Relaxed structures from a DFT study of interstitial H at the As core of the Lomer edge dislocation in GaAs (F-43m)

They can include metastable forms and reference structures, such as a clean host or a free molecule. Learned potentials proposed many of the starting structures, and made any amorphous part.

The defect in the dipole's cell (As280Ga280H, charge +1), relaxed in r2SCAN:
561
Lattice="19.9079 -20.1493 -2.0116 19.9108 20.1493 1.9971 0 0 16.0337" pbc="T T T"
As 30.527 -4.735 -0.209
Ga 19.956 -18.002 -0.008
As 22.05 -16.564 -0.012
As 18.084 -16.502 -0.006
Ga 20.452 -12.251 -0.011
Ga 24.443 -12.284 -0.013
Ga 16.553 -12.144 -0.008
Ga 12.635 -11.982 -0.005
As 26.516 -10.884 -0.014
As 18.538 -10.756 -0.009
As 22.461 -10.814 -0.012
As 10.617 -10.674 -0.003
As 14.641 -10.679 -0.008
Ga 8.621 -6.677 0.001
Ga 12.602 -6.678 -0.008
Ga 16.51 -6.566 -0.009
Ga 20.381 -6.48 -0.009
Ga 24.392 -6.472 -0.008
Ga 28.544 -6.314 -0.029
Ga 32.51 -6.315 -0.029
As 10.616 -5.368 -0.003
As 6.717 -5.228 0
As 14.511 -5.227 -0.006
As 18.364 -5.038 -0.007
As 22.323 -5.029 -0.009
As 26.359 -4.985 -0.009
As 34.693 -4.986 -0.011
Ga 9.391 -1.246 -0.005
Ga 11.824 -1.248 0
Ga 5.55 -0.825 -0.002
Ga 15.671 -0.824 -0.004
Ga 1.545 -0.742 0
Ga 19.685 -0.742 -0.004
Ga 23.716 -0.697 -0.004
Ga 37.337 -0.697 -0.012
Ga 27.76 -0.612 0.01
Ga 33.295 -0.611 0.006
Ga 30.529 -3.422 1.897
As 19.553 -19.402 1.995
Ga 18.3 -15.093 1.998
Ga 22.266 -15.142 1.993
As 20.335 -13.671 1.994
As 24.353 -13.74 1.99
As 16.478 -13.519 1.997
Ga 18.544 -9.364 1.995
Ga 22.468 -9.37 1.993
Ga 26.518 -9.383 1.984
Ga 30.526 -9.387 1.985
Ga 10.615 -9.333 2.001
Ga 14.637 -9.335 1.996
As 8.606 -8.018 2.005
As 12.629 -8.018 1.998
As 16.587 -7.934 1.996
As 20.48 -7.903 1.995
As 24.47 -7.932 1.994
As 28.519 -7.858 1.966
Ga 10.605 -4.038 2.001
Ga 6.831 -3.867 2.006
Ga 14.387 -3.866 1.997
Ga 18.165 -3.628 1.996
Ga 22.136 -3.598 1.994
Ga 26.227 -3.521 1.985
Ga 34.827 -3.522 1.983
As 8.783 -2.522 1.997
As 12.437 -2.523 2.007
As 5.111 -2.216 2.001
As 16.113 -2.215 2
As 20.05 -2.146 1.998
As 24.057 -2.116 1.996
As 36.993 -2.116 1.99
As 28.221 -2.025 1.991
As 32.833 -2.025 1.988
Ga 8.187 1.906 1.998
Ga 13.032 1.904 2.003
Ga 4.06 2.097 2.001
Ga 17.166 2.095 2.002
Ga 21.184 2.145 2.002
Ga 25.116 2.213 2.008
Ga 35.939 2.216 1.998
Ga 28.797 2.67 1.987
Ga 32.26 2.672 1.986
As 10.614 3.103 1.999
As 6.246 3.463 1.996
As 14.982 3.457 2.004
As 19.09 3.58 2.004
As 23.06 3.644 2.006
As 26.773 3.929 1.998
As 34.282 3.931 1.993
As 30.527 4.273 1.995
Ga 8.607 7.723 1.997
Ga 12.627 7.723 1.998
Ga 16.697 7.861 2.002
Ga 20.689 7.894 2.003
Ga 24.59 8.003 2.001
Ga 28.51 8.166 1.997
As 10.617 9.247 1.995
As 14.625 9.263 1.998
As 18.68 9.329 2.002
As 22.604 9.39 2.002
As 26.504 9.469 2
Ga 24.629 13.58 2.001
Ga 16.753 13.676 2.002
Ga 20.761 13.667 2.001
As 18.819 15.119 1.997
As 22.777 15.107 1.998
Ga 19.951 -18.004 4
As 22.045 -16.567 3.995
As 18.074 -16.51 4
Ga 20.452 -12.25 3.998
Ga 24.444 -12.283 3.993
Ga 16.552 -12.145 4.001
Ga 12.634 -11.982 4.005
As 26.518 -10.881 3.988
As 18.538 -10.756 4
As 22.461 -10.815 3.997
As 10.617 -10.674 4.006
As 14.641 -10.679 4.001
Ga 8.621 -6.676 4.01
Ga 12.603 -6.677 4.001
Ga 16.511 -6.566 4
Ga 20.383 -6.479 3.999
Ga 24.392 -6.47 3.996
Ga 28.48 -6.38 3.98
Ga 32.574 -6.381 3.98
As 10.615 -5.368 4.005
As 6.716 -5.228 4.009
As 14.512 -5.227 4.003
As 18.366 -5.038 4.001
As 22.327 -5.028 4
As 26.364 -4.975 3.993
As 34.689 -4.977 3.992
As 30.527 -4.851 3.959
Ga 9.391 -1.245 4.003
Ga 11.825 -1.248 4.008
Ga 5.546 -0.826 4.005
Ga 15.675 -0.825 4.004
Ga 1.535 -0.744 4.007
Ga 19.694 -0.744 4.003
Ga 23.734 -0.701 4.001
Ga 37.319 -0.7 3.994
Ga 27.825 -0.634 3.995
Ga 33.231 -0.634 3.991
As 7.744 0.521 4
As 13.48 0.518 4.009
As 3.673 0.694 4.004
As 17.555 0.691 4.006
As 21.588 0.746 4.004
As 25.624 0.82 4.004
As 35.43 0.822 3.995
As 29.284 1.338 3.998
As 31.772 1.339 3.997
Ga 10.615 4.635 4.003
Ga 6.41 4.909 4.001
Ga 14.818 4.905 4.006
Ga 18.872 5.003 4.007
Ga 22.842 5.053 4.01
Ga 26.682 5.299 4.002
Ga 34.374 5.301 3.997
Ga 30.528 5.569 4
As 8.584 6.212 4.001
As 12.647 6.211 4.002
As 16.786 6.403 4.007
As 20.806 6.472 4.009
As 24.667 6.628 4.005
As 28.52 6.835 4.002
As 32.536 6.836 3.998
Ga 14.625 10.765 3.996
Ga 18.674 10.775 4.007
Ga 22.598 10.783 4.007
Ga 26.505 10.814 4.005
As 16.673 12.214 4.005
As 20.661 12.243 4.005
As 24.555 12.212 4.005
As 12.624 12.29 3.977
Ga 22.971 16.52 4.002
Ga 19.006 16.551 4.001
As 21.09 18.001 4
As 19.551 -19.403 6.004
Ga 18.299 -15.095 6.002
Ga 22.266 -15.143 5.999
As 20.334 -13.673 6
As 24.352 -13.741 5.996
As 16.477 -13.52 6.005
Ga 18.544 -9.363 6.003
Ga 22.468 -9.369 6.001
Ga 26.51 -9.395 5.995
Ga 10.615 -9.333 6.01
Ga 14.637 -9.334 6.004
As 8.605 -8.018 6.014
As 12.629 -8.018 6.006
As 16.587 -7.934 6.005
As 20.481 -7.902 6.003
As 24.472 -7.93 6.001
As 28.515 -7.876 5.99
Ga 10.605 -4.037 6.009
Ga 6.83 -3.867 6.014
Ga 14.388 -3.866 6.005
Ga 18.168 -3.627 6.005
Ga 22.142 -3.598 6.005
Ga 26.233 -3.527 6.002
Ga 34.822 -3.528 5.999
Ga 30.529 -3.378 5.975
As 8.782 -2.522 6.005
As 12.437 -2.523 6.015
As 5.109 -2.217 6.009
As 16.115 -2.215 6.009
As 20.054 -2.147 6.007
As 24.066 -2.117 6.006
As 36.985 -2.118 5.999
As 28.227 -2.026 6.004
As 32.826 -2.026 6.001
Ga 8.185 1.905 6.005
Ga 13.033 1.903 6.011
Ga 4.056 2.096 6.008
Ga 17.17 2.093 6.009
Ga 21.19 2.143 6.009
Ga 25.131 2.2 6.01
Ga 35.924 2.202 6.001
Ga 28.795 2.67 6.006
Ga 32.261 2.671 6.005
As 10.614 3.102 6.007
As 6.243 3.462 6.004
As 14.984 3.456 6.012
As 19.094 3.578 6.011
As 23.069 3.636 6.011
As 26.773 3.929 6.007
As 34.282 3.93 6.002
As 30.527 4.271 6.005
Ga 8.606 7.722 6.004
Ga 12.628 7.721 6.005
Ga 16.696 7.862 6.008
Ga 20.689 7.894 6.012
Ga 24.59 8.003 6.01
Ga 28.51 8.166 6.007
As 10.617 9.245 5.999
As 14.623 9.266 6.001
As 18.68 9.329 6.011
As 22.604 9.389 6.01
As 26.504 9.469 6.009
Ga 24.628 13.581 6.009
Ga 16.753 13.678 6.007
Ga 20.759 13.667 6.008
As 18.815 15.12 6.006
As 22.774 15.107 6.006
Ga 19.954 -18.003 8.006
As 22.048 -16.565 8.003
As 18.08 -16.506 8.005
Ga 20.451 -12.251 8.005
Ga 24.441 -12.287 8.001
Ga 16.553 -12.145 8.009
Ga 12.635 -11.982 8.013
As 26.514 -10.889 7.998
As 18.538 -10.756 8.007
As 22.461 -10.815 8.004
As 10.617 -10.674 8.014
As 14.641 -10.679 8.009
Ga 8.621 -6.676 8.018
Ga 12.603 -6.677 8.009
Ga 16.511 -6.565 8.008
Ga 20.383 -6.479 8.008
Ga 24.391 -6.472 8.006
Ga 28.48 -6.381 7.996
Ga 32.574 -6.382 7.995
As 10.615 -5.368 8.014
As 6.716 -5.228 8.017
As 14.512 -5.227 8.011
As 18.366 -5.038 8.01
As 22.327 -5.028 8.009
As 26.363 -4.978 8.008
As 34.689 -4.979 8.006
As 30.527 -4.855 7.983
Ga 9.391 -1.245 8.011
Ga 11.825 -1.248 8.016
Ga 5.545 -0.826 8.014
Ga 15.676 -0.825 8.012
Ga 1.534 -0.744 8.015
Ga 19.695 -0.744 8.011
Ga 23.736 -0.702 8.012
Ga 37.316 -0.701 8.005
Ga 27.827 -0.639 8.022
Ga 33.228 -0.638 8.018
As 7.743 0.521 8.008
As 13.481 0.518 8.018
As 3.672 0.693 8.012
As 17.555 0.691 8.014
As 21.589 0.745 8.013
As 25.626 0.818 8.015
As 35.427 0.82 8.007
As 29.284 1.336 8.013
As 31.773 1.337 8.012
Ga 10.615 4.634 8.01
Ga 6.41 4.908 8.008
Ga 14.818 4.904 8.014
Ga 18.872 5.002 8.013
Ga 22.844 5.051 8.013
Ga 26.682 5.298 8.013
Ga 34.374 5.3 8.007
Ga 30.528 5.567 8.012
As 8.584 6.211 8.008
As 12.647 6.21 8.009
As 16.786 6.403 8.012
As 20.807 6.471 8.015
As 24.667 6.627 8.013
As 28.52 6.833 8.01
As 32.536 6.834 8.006
Ga 10.618 10.748 8.005
Ga 14.633 10.753 8.007
Ga 18.674 10.776 8.014
Ga 22.597 10.783 8.014
Ga 26.505 10.814 8.013
As 16.671 12.216 8.012
As 20.661 12.243 8.013
As 24.554 12.212 8.013
As 12.629 12.272 8.001
Ga 22.968 16.52 8.011
Ga 19.001 16.55 8.011
As 21.085 18.001 8.008
As 19.561 -19.4 10.011
Ga 18.3 -15.094 10.01
Ga 22.267 -15.142 10.008
As 20.335 -13.672 10.009
As 24.353 -13.74 10.006
As 16.478 -13.52 10.013
Ga 18.544 -9.364 10.011
Ga 22.468 -9.369 10.009
Ga 26.508 -9.399 10.002
Ga 10.615 -9.333 10.018
Ga 14.637 -9.335 10.012
As 8.606 -8.018 10.022
As 12.629 -8.018 10.014
As 16.587 -7.934 10.012
As 20.48 -7.902 10.011
As 24.47 -7.932 10.01
As 28.508 -7.884 9.999
Ga 10.605 -4.037 10.017
Ga 6.831 -3.867 10.023
Ga 14.387 -3.866 10.013
Ga 18.166 -3.628 10.014
Ga 22.138 -3.598 10.015
Ga 26.232 -3.524 10.017
Ga 34.823 -3.525 10.015
Ga 30.529 -3.39 10.024
As 8.783 -2.522 10.013
As 12.437 -2.522 10.023
As 5.11 -2.216 10.018
As 16.114 -2.215 10.017
As 20.051 -2.147 10.016
As 24.061 -2.118 10.017
As 36.99 -2.118 10.01
As 28.223 -2.03 10.028
As 32.831 -2.03 10.025
Ga 8.187 1.906 10.013
Ga 13.033 1.904 10.019
Ga 4.058 2.097 10.016
Ga 17.167 2.094 10.017
Ga 21.186 2.145 10.015
Ga 25.121 2.206 10.017
Ga 35.935 2.208 10.008
Ga 28.796 2.665 10.026
Ga 32.261 2.667 10.025
As 10.614 3.103 10.015
As 6.245 3.463 10.012
As 14.982 3.457 10.02
As 19.09 3.579 10.019
As 23.063 3.64 10.017
As 26.774 3.926 10.016
As 34.282 3.928 10.01
As 30.528 4.268 10.015
Ga 8.604 7.718 10.012
Ga 12.629 7.718 10.013
Ga 16.699 7.858 10.016
Ga 20.69 7.894 10.019
Ga 24.59 8.003 10.017
Ga 28.51 8.166 10.014
As 10.617 9.241 10.011
As 14.627 9.258 10.011
As 18.68 9.329 10.018
As 22.604 9.389 10.018
As 26.504 9.469 10.017
Ga 24.628 13.581 10.017
Ga 16.753 13.676 10.017
Ga 20.758 13.668 10.017
As 18.815 15.12 10.016
As 22.774 15.108 10.015
Ga 19.957 -18.001 12.015
As 22.05 -16.564 12.012
As 18.082 -16.505 12.016
Ga 20.452 -12.251 12.014
Ga 24.443 -12.284 12.011
Ga 16.554 -12.144 12.017
Ga 12.635 -11.982 12.02
As 26.517 -10.883 12.012
As 18.538 -10.755 12.016
As 22.462 -10.814 12.013
As 10.617 -10.674 12.022
As 14.642 -10.679 12.017
Ga 8.621 -6.677 12.026
Ga 12.602 -6.678 12.017
Ga 16.51 -6.566 12.016
Ga 20.381 -6.48 12.015
Ga 24.394 -6.468 12.014
Ga 28.477 -6.396 12.009
Ga 32.576 -6.396 12.009
As 10.616 -5.368 12.022
As 6.716 -5.228 12.025
As 14.511 -5.227 12.019
As 18.364 -5.038 12.018
As 22.323 -5.029 12.018
As 26.36 -4.974 12.024
As 34.692 -4.975 12.023
As 30.526 -4.92 11.986
Ga 9.391 -1.245 12.02
Ga 11.824 -1.248 12.024
Ga 5.549 -0.825 12.022
Ga 15.672 -0.824 12.02
Ga 1.542 -0.742 12.023
Ga 19.687 -0.742 12.019
Ga 23.723 -0.696 12.018
Ga 37.329 -0.695 12.011
Ga 27.793 -0.637 12.047
Ga 33.262 -0.637 12.043
As 7.745 0.523 12.017
As 13.478 0.519 12.026
As 3.678 0.695 12.02
As 17.55 0.692 12.022
As 21.579 0.748 12.02
As 25.608 0.829 12.017
As 35.445 0.831 12.008
As 29.284 1.319 12.022
As 31.775 1.321 12.022
Ga 10.615 4.635 12.019
Ga 6.41 4.909 12.017
Ga 14.818 4.904 12.023
Ga 18.872 5.003 12.023
Ga 22.843 5.052 12.022
Ga 26.681 5.297 12.02
Ga 34.375 5.299 12.014
Ga 30.529 5.568 12.018
As 8.584 6.212 12.018
As 12.647 6.21 12.019
As 16.786 6.403 12.023
As 20.806 6.472 12.024
As 24.667 6.627 12.022
As 28.519 6.833 12.018
As 32.537 6.834 12.014
Ga 10.618 10.747 12.016
Ga 14.635 10.749 12.014
Ga 18.674 10.776 12.022
Ga 22.598 10.782 12.022
Ga 26.505 10.814 12.021
As 16.672 12.215 12.021
As 20.662 12.243 12.021
As 24.555 12.212 12.021
As 12.635 12.264 12.01
Ga 22.97 16.52 12.019
Ga 19.004 16.551 12.022
As 21.088 18.001 12.017
H 30.525 -1.834 12.342
Ga 30.528 -2.938 13.52
As 19.564 -19.399 14.021
Ga 18.3 -15.093 14.02
Ga 22.267 -15.142 14.017
As 20.336 -13.671 14.018
As 24.354 -13.739 14.015
As 16.478 -13.519 14.022
Ga 18.544 -9.363 14.02
Ga 22.469 -9.368 14.017
Ga 26.515 -9.388 14.018
Ga 30.526 -9.392 14.011
Ga 10.615 -9.333 14.026
Ga 14.637 -9.335 14.021
As 8.606 -8.018 14.03
As 12.629 -8.018 14.023
As 16.587 -7.934 14.021
As 20.48 -7.902 14.02
As 24.471 -7.93 14.018
As 28.514 -7.871 14.025
Ga 10.605 -4.038 14.026
Ga 6.834 -3.868 14.031
Ga 14.383 -3.867 14.022
Ga 18.155 -3.628 14.022
Ga 22.111 -3.598 14.022
Ga 26.165 -3.519 14.038
Ga 34.889 -3.519 14.036
As 8.784 -2.521 14.022
As 12.435 -2.522 14.032
As 5.117 -2.216 14.026
As 16.107 -2.214 14.026
As 20.034 -2.145 14.024
As 24.02 -2.113 14.023
As 37.031 -2.114 14.016
Ga 8.187 1.906 14.022
Ga 13.032 1.904 14.028
Ga 4.06 2.098 14.025
Ga 17.166 2.095 14.026
Ga 21.184 2.146 14.024
Ga 25.119 2.209 14.021
Ga 35.936 2.211 14.012
Ga 28.798 2.666 14.019
Ga 32.26 2.668 14.018
As 10.614 3.104 14.024
As 6.246 3.463 14.021
As 14.982 3.457 14.029
As 19.089 3.58 14.028
As 23.061 3.642 14.027
As 26.775 3.926 14.024
As 34.282 3.929 14.019
As 30.528 4.27 14.021
Ga 8.605 7.721 14.022
Ga 12.629 7.721 14.023
Ga 16.696 7.861 14.027
Ga 20.689 7.894 14.028
Ga 24.59 8.003 14.026
Ga 28.51 8.166 14.022
As 10.617 9.242 14.022
As 14.625 9.264 14.025
As 18.679 9.329 14.027
As 22.604 9.39 14.027
As 26.504 9.469 14.025
Ga 24.629 13.58 14.025
Ga 16.75 13.68 14.025
Ga 20.76 13.667 14.025
As 18.818 15.119 14.025
As 22.776 15.107 14.023
As 28.097 -2.006 14.061
As 32.957 -2.006 14.058
As 7.746 0.523 16.026
As 13.478 0.519 16.035
As 3.679 0.695 16.03
As 17.549 0.693 16.032
As 21.576 0.749 16.03
As 25.593 0.839 16.039
As 35.461 0.841 16.03
As 29.281 1.325 16.023
As 31.777 1.327 16.022
Ga 10.615 4.636 16.028
Ga 6.411 4.909 16.027
Ga 14.817 4.905 16.032
Ga 18.871 5.004 16.032
Ga 22.842 5.053 16.032
Ga 26.68 5.298 16.027
Ga 34.376 5.3 16.021
Ga 30.528 5.57 16.024
As 8.585 6.213 16.027
As 12.647 6.212 16.028
As 16.785 6.404 16.032
As 20.806 6.472 16.033
As 24.666 6.628 16.03
As 28.519 6.834 16.026
As 32.537 6.835 16.022
Ga 14.629 10.759 16.03
Ga 18.673 10.777 16.031
Ga 22.598 10.783 16.031
Ga 26.505 10.814 16.03
As 16.672 12.216 16.029
As 20.661 12.243 16.03
As 24.555 12.212 16.029
As 12.63 12.277 16.036
Ga 22.981 16.519 16.027
Ga 19.031 16.551 16.028
As 21.105 18.003 16.026
